Calculated properties

We ran MACE-MPA-0 (machine-learned potential) on Mo₃ScCo₈ [C2, No. 5] (distant pair) and found that its E_int of the pair (< 0 for attraction) is -0.241 eV.